Computed values

r2SCAN+D3(BJ) run on hexagonal diamond tin in P63/mmc, (0001) facet, hydrogen-terminated film, 7.7 Å thick (remark: doubtful: it includes the strain energy of another functional's geometry) finished: surface energy γ relative to the bulk crystal and gas-phase H2 = 0.436 J m⁻²
PBEsol run on tetragonal Ba4Zr2HfTiO12 in I4mm finished: heat of formation = -3.40 eV atom⁻¹
PBE run on cubic ordered Ba0.5Sr0.5 in Pm-3m, sodium incorporated on the barium sublattice, substituted fraction x = 1/16 finished: N(E) within ~0.4 eV of EF = 1.480 states/eV per atom
PBE run on rock-salt nickel oxide (remark: doubtful) finished: spin polarization P close to the Fermi level = -0.94 %, maximum local spin moment = 1.288 μ_B [observed: ordered moment 2 μB (for Ni, bulk)]
BLYP run on YAl2 in Fd-3m, neutral Y-on-Al antisite, 24-atom cell, Al-rich (remark: doubtful: it includes the strain energy of another functional's geometry) finished: formation energy = 3.77 eV
PBE+D3(BJ) run on rhombohedral Ge2MoCrTe6 in R3 finished: a = 6.895 Å, lattice parameter c = 19.12 Å, theoretical density = 6.699 g cm⁻³, mean nearest-neighbour (NN) spacing = 2.602 Å, mean layer spacing = 6.375 Å
PBE run on cubic Ru4Al3Ge in Im-3m finished: cell volume per atom = 13.6 Å³/atom
LDA run on cubic rubidium fluoride (RbF) in Fm-3m, (001) facet, d_slab = 8.2 Å finished: CBM depth below vacuum = 0.97 eV